First-principles data

crystal; symmetry; method; remark; excess enthalpy over a mechanical mixture of Cmmm YSc₃N₄ and Cmmm YAl₃N₄ [meV atom⁻¹]
YScAl₂N₄; Cmmm; r²SCAN; doubtful: the cell and its end members may not have kept one structure; 181.0
YSc₂AlN₄; P2/m; DFT-LDA; doubtful: it includes the strain energy of another functional's geometry; 78.37